| compound | space group | system | method | remark | result |
|---|---|---|---|---|---|
| Ba3YRhO6 | R-3c | electrons | r2SCAN + SOC | - | Seebeck coefficient at 900 K (doping 1e+18 per cm³) -820 μV/K; Seebeck coefficient at 900 K (doping 1e+19 per cm³) -622 μV/K; Seebeck coefficient at 900 K (doping 1e+20 per cm³) -424 μV/K; Seebeck coefficient at 900 K (doping 1e+21 per cm³) -225 μV/K |
| LiO$_{2}$ | Pbca | - | r2SCAN | - | vibrational free energy (50 K) 66 meV/atom; vibrational free energy (100 K) 64 meV/atom; vibrational free energy (200 K) 54 meV/atom; vibrational free energy (298 K) 35 meV/atom; vibrational free energy (600 K) -60 meV/atom; vibrational free energy (1000 K) -241 meV/atom |
| HfS2 | R-3m | - | r2SCAN + SOC | The undoped crystal's own electrons and holes change the coefficient by 10 μV/K or more up to 10¹⁸ per cm³ at 900 K, and the second set's often at heavier doping and lower temperature too. Those values hang on the gap, and on giving electrons and holes the same relaxation time. r2SCAN usually makes a gap too narrow. HSE06 gives these bands a gap of 1.80 eV | undoped Seebeck coefficient (600 K) -227 μV/K; undoped Seebeck coefficient (900 K) -157 μV/K |
| cristobalite-like GeSe$_{2}$ | I$\bar{4}$2d | - | r2SCAN | - | powder d 49.2 pm/V; largest d with pump and harmonic polarised alike 67.3 pm/V; Miller ratio 0.236 pm/V |
| CaRuO3 | Pnma | - | r2SCAN | - | mean linear thermal expansion (100 K) 3.0 ppm/K; mean linear thermal expansion (200 K) 6.8 ppm/K; mean linear thermal expansion (300 K) 8.6 ppm/K; mean linear thermal expansion (400 K) 9.5 ppm/K; mean linear thermal expansion (500 K) 10.0 ppm/K; mean linear thermal expansion (700 K) 10.5 ppm/K |
| PbAgTb | P6$_{3}$mc | n-type carriers | HSE06 | - | Seebeck coefficient at 300 K (doping 1e+18 per cm³) -12 μV/K; Seebeck coefficient at 300 K (doping 1e+19 per cm³) -12 μV/K; Seebeck coefficient at 300 K (doping 1e+20 per cm³) -12 μV/K; Seebeck coefficient at 300 K (doping 1e+21 per cm³) -12 μV/K |
| Ni3Cr2O8 | C2221 | at 600 K | r2SCAN+U | - | lattice thermal conductivity 4.9 W/(m K); isotopically pure lattice thermal conductivity 4.9 W/(m K); lattice thermal conductivity in 100 nm grains 3.6 W/(m K); lattice thermal diffusivity 1.3 mm²/s; isochoric heat capacity 3.64 MJ/(m³ K); heat capacity weighted anharmonic linewidth percent of frequency 3.8 |
| Sc$_{2}$TeS$_{2}$ | Immm | valence-band holes | HSE06 + SOC | - | Seebeck coefficient at 900 K (doping 1e+18 per cm³) 556 μV/K; Seebeck coefficient at 900 K (doping 1e+19 per cm³) 361 μV/K; Seebeck coefficient at 900 K (doping 1e+20 per cm³) 193 μV/K; Seebeck coefficient at 900 K (doping 1e+21 per cm³) 103 μV/K |
| löllingite (FeAs$_{2}$) | - | calculated at 300 K | r2SCAN | - | lattice thermal conductivity 38 W/(m K); isotopically pure lattice thermal conductivity 38 W/(m K); lattice thermal conductivity in 100 nm grains 23 W/(m K); lattice thermal diffusivity 15 mm²/s; isochoric heat capacity 2.49 MJ/(m³ K); heat capacity weighted anharmonic linewidth percent of frequency 0.29 |
| Ba$_{3}$NF$_{3}$ | P2$_{1}$/m | - | r2SCAN | - | highest polar longitudinal frequency 421 cm-1 |
| Pr3WO6(BO3) | P63 | - | r2SCAN | - | vibrational free energy (50 K) 74 meV/atom; vibrational free energy (100 K) 72 meV/atom; vibrational free energy (200 K) 62 meV/atom; vibrational free energy (298 K) 46 meV/atom; vibrational free energy (600 K) -41 meV/atom; vibrational free energy (1000 K) -210 meV/atom |
| ordered WSe$_{0.5}$S$_{1.5}$ | P$\bar{6}$m2 | - | r2SCAN and r2SCAN+rVV10 | signs depend on the cell's orientation | electrons' part of the Pockels coefficient (r22) -0.09 pm/V |
| Th(NO$_{3}$)$_{2}$(OH)$_{2}$·2H$_{2}$O | C2/c | - | r2SCAN+rVV10 | - | rms displacement at 298 K (Th, a) 0.095 Å; rms displacement at 298 K (Th, b) 0.087 Å; rms displacement at 298 K (Th, c) 0.091 Å; rms displacement at 298 K (N, a) 0.100 Å; rms displacement at 298 K (N, b) 0.112 Å; rms displacement at 298 K (N, c) 0.119 Å |
| SnCoMn$_{2}$ | Imm2 | - | r2SCAN | - | vibrational free energy (50 K) 29 meV/atom; vibrational free energy (100 K) 26 meV/atom; vibrational free energy (200 K) 7 meV/atom; vibrational free energy (298 K) -23 meV/atom; vibrational free energy (600 K) -158 meV/atom; vibrational free energy (1000 K) -396 meV/atom |
| ZnBa$_{2}$Ge$_{2}$OS$_{6}$ | P$\bar{4}$2$_{1}$m | - | r2SCAN | - | electron Frohlich coupling 1.22; electron polaron binding 42 meV; electron polaron mass 0.37 m_e; mean longitudinal polar phonon 34 meV |
| Mg4FeO5 | P-1 | - | r2SCAN+U | - | mean phonon frequency (Mg) 342 cm-1; mean phonon frequency (Fe) 219 cm-1; mean phonon frequency (O) 433 cm-1 |
| Na$_{6}$O$_{9}$S$_{2}$ | Fm$\bar{3}$m | - | r2SCAN | - | electronic permittivity 2.24; ionic permittivity 2.67; refractive index 1.50; birefringence 0.000; reflectance below the gap 0.040; electronic polarisability 15.6 Å³ per formula unit |
| Ga$_{2}$Mg$_{2}$Se$_{2}$S$_{3}$ | P$\bar{3}$m1 | - | r2SCAN+rVV10 and r2SCAN | - | strongest Raman line 76 cm-1; strongest Raman line percent of area 39; strongest Raman line efficiency 1300 ×10⁻⁹ per cm per sr; total Raman efficiency 3200 ×10⁻⁹ per cm per sr; mean electronic permittivity 5.60 |
| spinel Sc$_{2}$MgSe$_{4}$ | - | - | r2SCAN | - | nearest neighbours (Mg–Se) 2.57 Å; nearest neighbours (Sc–Se) 2.71 Å |
| ScSrPO | Pmc2$_{1}$ | - | HSE06 | - | electronic permittivity 5.18; refractive index 2.27; birefringence 0.246; reflectance below the gap 0.152; electronic polarisability 13.2 Å³ per formula unit |
| Mn$_{2}$SrAsP | I4mm | calculated at 600 K | r2SCAN | - | lattice thermal conductivity 1.7 W/(m K); isotopically pure lattice thermal conductivity 1.7 W/(m K); lattice thermal conductivity in 100 nm grains 1.4 W/(m K); lattice thermal diffusivity 0.87 mm²/s; isochoric heat capacity 1.96 MJ/(m³ K); heat capacity weighted anharmonic linewidth percent of frequency 3.4 |
| CrTmTeO$_{6}$ | P$\bar{3}$1c | calculated at 600 K | r2SCAN+U | - | median free path (heat carriers) 30 nm; median speed (heat carriers) 3.0 km/s; median lifetime (heat carriers) 8.9 ps |
| CrPSe2S2 | C2/m | - | HSE06 | - | electronic permittivity 6.83; refractive index 2.61; birefringence 0.709; reflectance below the gap 0.199; electronic polarisability 20.7 Å³ per formula unit |
| L12 Mn3Ir | Pm-3m | - | r2SCAN | - | highest mode slope 2.8 cm-1/GPa; highest mode Gruneisen parameter 1.49; least Gruneisen parameter of modes from 50 cm-1 1.49; bulk modulus 142 GPa |